| Compound | System | Method | Remark | Result |
|---|---|---|---|---|
| gaseous Co(acac)(C2H4) | name: (acetylacetonato)(ethylene)cobalt | r2SCAN-D4//ωB97X-D3(BJ) | not checked against measurements | vertical ionization potential 7.18 eV; IE_ad 6.66 eV; adiabatic electron affinity 0.37 eV; vertical electron detachment energy of the anion 0.55 eV |
| gaseous ZrH(NHMe)3 | name: hydridotris(methylamido)zirconium | CCSD(T)//ωB97X-D3(BJ) | not checked against measurements | vertical ionization potential 8.70 eV; IE_ad 7.84 eV |
| gaseous WCl5(thf) | name: pentachloro(tetrahydrofuran)tungsten | PBE0-D3(BJ)//ωB97X-D3(BJ) | not checked against measurements | vertical ionization potential 7.94 eV; IE_ad 7.79 eV; vertical electron affinity 2.74 eV; adiabatic electron affinity 2.98 eV; vertical electron detachment energy of the anion 3.19 eV |
| gaseous Zn(dmp)2 | name: bis(3-dimethylaminopropyl)zinc | ωB97M-V//ωB97X-D3(BJ) | not checked against measurements | vertical ionization potential 7.53 eV; IE_ad 6.56 eV |